Calculated properties

- Bi2PoO4Se in P4/mmm: r²SCAN electron mass m* in the basal (ab) plane 0.17 m_0, electron effective mass along c 0.74 m_0
- F6 Nb1 Zn1 in C2/m: r²SCAN conduction-band effective mass at 8° from the normal to the (001) plane 21 m_0, electron effective mass along b 27 m_0, effective electron mass at 8° to the a direction 44 m_0